Calculated properties

VTiSi (space group I4/mmm) by r²SCAN+SOC → density of states within about 0.2 eV of the Fermi level 0.775 states/eV per atom
Sc2CuSn (space group F-43m) by PBEsol → density of states within about 0.2 eV of the Fermi level 1.874 states/eV per atom, mean Fermi velocity 1.505 10⁵ m/s
C15 NbCr2, ε_[001] = +1.6%, uniaxial by LAK → density of states within about 0.2 eV of the Fermi level 0.918 states/eV per atom, energy relative to the unstrained cell 1.572 meV/atom, uniaxial stress, positive in tension 2.313 GPa
Ti3IrRh2 (space group P4/mmm) by HISS → density of states within about 0.2 eV of the Fermi level 0.287 states/eV per atom
Mo2PtNi (space group Pmmm) by r2SCAN → density of states within about 0.2 eV of the Fermi level 0.819 states/eV per atom, mean Fermi velocity 3.648 10⁵ m/s, Drude plasma energy (mean over directions) 5.592 eV, resistivity times mean free path, ρλ (mean over directions) 8.596 10⁻¹⁶ Ω m²
corundum vanadium trioxide (space group R-3c), (10-10) biaxial strain, ε = -2% by r2SCAN → density of states within about 0.2 eV of the Fermi level 0.396 states/eV per atom, spin polarisation near the Fermi level 100 %, largest spin moment on one atom 1.638 μB [experiment: unstrained V2O3 (R-3c): ordered moment = 1.2 μB (for V)]
LiNbO3-type TiFeO3 by PBEsol → density of states within about 0.2 eV of the Fermi level 0.713 states/eV per atom, largest spin moment on one atom 3.222 μB [experiment: TiFeO3 (R-3): ordered moment = 4 μB (for Fe, approximate, neutron diffraction)]
Zr2Al (space group I4/mcm), ε_[100] = +3%, uniaxial by rSCAN → density of states within about 0.2 eV of the Fermi level 1.097 states/eV per atom
YAu2Si2 (space group I4/mmm), on the lattice of YCu2Si2 by BEEF-vdW → density of states within about 0.2 eV of the Fermi level 0.192 states/eV per atom
CrGa2Te4 (space group P-3m1) by TM → density of states within about 0.2 eV of the Fermi level 0.402 states/eV per atom, spin polarisation near the Fermi level 52.82 %, largest spin moment on one atom 3.508 μB
AlHfZn (space group I4mm) by PBEsol → density of states within about 0.2 eV of the Fermi level 0.533 states/eV per atom, mean Fermi velocity 5.010 10⁵ m/s, shear modulus (Hill average) 45.70 GPa, Young's modulus (Hill average) 120.4 GPa, elastic constant C11 170.8 GPa, elastic constant C12 78.45 GPa
beta-strontium disilicide (space group I4_1/amd) by HISS → density of states within about 0.2 eV of the Fermi level 0.250 states/eV per atom
MgYPt2 (space group Fm-3m) by PBEsol → density of states within about 0.2 eV of the Fermi level 0.481 states/eV per atom, mean Fermi velocity 7.611 10⁵ m/s, shear modulus (Hill average) 23.19 GPa, Young's modulus (Hill average) 65.41 GPa, elastic constant C11 137.5 GPa, elastic constant C12 113.8 GPa
Cu4Zn3Al (space group I4/mmm) by LDA → density of states within about 0.2 eV of the Fermi level 0.207 states/eV per atom
Ge2SSeTe2 (space group P3m1), on the lattice of Hf2SSeTe2 by rMS-RPBEl → density of states within about 0.2 eV of the Fermi level 0.637 states/eV per atom
Sc2PdAg (space group Fm-3m) by BEEF-vdW → density of states within about 0.2 eV of the Fermi level 0.868 states/eV per atom, mean Fermi velocity 4.405 10⁵ m/s
HfNi4Cu (space group F-43m), on the lattice of TaNi4Cu by WC → density of states within about 0.2 eV of the Fermi level 0.609 states/eV per atom
Sc2ZrAl6 (space group P6/mmm) by revTPSS → density of states within about 0.2 eV of the Fermi level 0.340 states/eV per atom
NbPtSi (space group P4/nmm) by r2SCAN → density of states within about 0.2 eV of the Fermi level 0.476 states/eV per atom, Drude plasma energy (mean over directions) 4.216 eV, Drude plasma energy (in the basal plane) 3.543 eV, Drude plasma energy (along c) 5.312 eV, resistivity times mean free path, ρλ (mean over directions) 15.09 10⁻¹⁶ Ω m², resistivity times mean free path, ρλ (in the basal plane) 20.24 10⁻¹⁶ Ω m²
NiCu2In (space group P4/mmm) by HSE06 → density of states within about 0.2 eV of the Fermi level 0.327 states/eV per atom, mean Fermi velocity 8.687 10⁵ m/s
PtBiTe (space group Pmn2_1), +2.4% [001] uniaxial strain, lateral dimensions fixed by PBEsol → density of states within about 0.2 eV of the Fermi level 0.538 states/eV per atom, energy relative to the unstrained cell 6.811 meV/atom, uniaxial stress, positive in tension 3.387 GPa
Ta2Ti3Mn (space group R-3m) by HSE06 → density of states within about 0.2 eV of the Fermi level 0.647 states/eV per atom, shear modulus (Hill average) 82.87 GPa, Young's modulus (Hill average) 214.0 GPa, elastic constant C11 282.3 GPa, elastic constant C12 92.46 GPa, elastic constant C13 124.8 GPa
ScRhNi2 (space group P4/mmm) by PBEsol → density of states within about 0.2 eV of the Fermi level 1.105 states/eV per atom, mean Fermi velocity 2.677 10⁵ m/s, spin polarisation near the Fermi level -16.30 %, shear modulus (Hill average) 80.05 GPa, Young's modulus (Hill average) 209.0 GPa, elastic constant C11 251.3 GPa
K5NCl2 (space group R-3m) by optB88-vdW → density of states within about 0.2 eV of the Fermi level 0.468 states/eV per atom
CuLi (space group Pm-3m), on the lattice of PdLi by BEEF-vdW → density of states within about 0.2 eV of the Fermi level 0.297 states/eV per atom, mean Fermi velocity 9.249 10⁵ m/s
ZrPb2S3Se3 (space group P3m1) by LDA → density of states within about 0.2 eV of the Fermi level 0.228 states/eV per atom
CdMoN2 (space group P6_3/mmc) by AM05 → density of states within about 0.2 eV of the Fermi level 0.137 states/eV per atom
Mo2IrRh (space group I4/mmm) by optPBE-vdW → density of states within about 0.2 eV of the Fermi level 0.557 states/eV per atom, mean Fermi velocity 6.762 10⁵ m/s
K2NbRuO6 (space group Fm-3m) by LDA → density of states within about 0.2 eV of the Fermi level 0.524 states/eV per atom
Mg2Zn3Al (space group R-3m) by vdW-DF-cx → density of states within about 0.2 eV of the Fermi level 0.323 states/eV per atom
La2CuAl (space group Pmm2) by mBEEF → density of states within about 0.2 eV of the Fermi level 0.720 states/eV per atom, mean Fermi velocity 2.958 10⁵ m/s
Zr6WPt (space group I4/mmm), at 4.5 GPa by PBEsol → density of states within about 0.2 eV of the Fermi level 1.036 states/eV per atom